Computed values

According to PBEsol, Cu2SnS3 in Imm2 (at 12 GPa) (remark: without LO-TO splitting) has a top optical phonon of 404 cm⁻¹.
According to HSE06, In1 La2 Sr1 in P4/mmm (remark: doubtful) has a density of states within about 0.2 eV of the Fermi level of 1.241 states/eV per atom.